DFT results

NiAs-type TiAs [P63/mmc], (11-20) surface, 5.4 Å film | PET-OMat-S (machine-learned potential) | specific surface energy 1.4 J m⁻²